- BaNiGa2 [Cmcm], (001) surface, 7.1 Å film: PBEsol electronic DOS in a window of about ±0.2 eV centered on the Fermi energy 0.594 states/eV per atom
- cubic TiVCrMn intermetallic [F-43m, No. 216], neutral titanium vacancy (Vac_Ti), 32-atom supercell: PBEsol electronic DOS in a window of about ±0.4 eV centered on the Fermi energy 1.157 states/eV per atom
- monoclinic Mg3La2Pd2 intermetallic [C2/m, No. 12], (100)-oriented surface, 4.8 Å thick: PBEsol electronic DOS in a window of about ±0.2 eV centered on the Fermi energy 1.035 states/eV per atom
- MgH2OCl2 [Pnma], (100) surface, 4.4 Å film: HSE06 calculated energy band gap 6.07 eV
- TiSi3TaC5 [P3m1], neutral Li interstitial, 40-atom cell: PBEsol electronic DOS in a window of about ±0.4 eV centered on the Fermi energy 0.197 states/eV per atom
- trigonal cesium lithium iridium bromide Cs2LiIrBr6 [P-3m1, No. 164], selenium at the bromine position (Se_Br), 1/18 substitution: r2SCAN+D3(BJ)-ATM energy of substitution 1.89 eV
- monoclinic Sb2AsS2 [C2/m, No. 12], gallium at the arsenic position (Ga_As), 25% Ga-doped: rVV10 electronic DOS in a window of about ±0.4 eV centered on the Fermi energy 0.064 states/eV per atom
- tetragonal praseodymium iron silicide PrFeSi(100) surface [P4/nmm, No. 129], 4.0 Å thick: PBEsol+SOC (remark: doubtful) electronic DOS in a window of about ±0.2 eV centered on the Fermi energy 2.042 states/eV per atom, maximum atom-resolved spin moment 1.706 μ_B, largest orbital moment magnitude on any atom 1.201 μ_B
- monoclinic Y6SbTe3S2 [C2/m, No. 12], neutral yttrium vacancy (V_Y) (site 1 of 2), 36-atom supercell, elemental reference states: HSE06 (remark: doubtful: it includes the strain energy of another functional's geometry) E_f 1.20 eV
- tetragonal Ba4Sr5Ir intermetallic [I4/mmm, No. 139], neutral strontium vacancy (V_Sr) (14-fold site), 30-atom supercell: PBEsol electronic DOS in a window of about ±0.4 eV centered on the Fermi energy 1.204 states/eV per atom
- hexagonal Pt13Ag3 intermetallic [P-6m2, No. 187], neutral platinum vacancy (V_Pt) (next to 2 Ag and 10 Pt), platinum-rich, 48 atoms/cell: PET-OMAD-S (machine-learned potential) E_f 1.23 eV
- trigonal rubidium manganese vanadium bromide RbMnVBr6 [P312, No. 149]: PET-OMat-S (machine-learned potential) G_VRH 6.04 GPa, aggregate Young's modulus Y (VRH) 15.84 GPa, elastic stiffness constant C11 31.60 GPa, elastic stiffness constant C12 14.12 GPa, elastic stiffness constant C13 9.00 GPa, elastic stiffness constant C33 13.38 GPa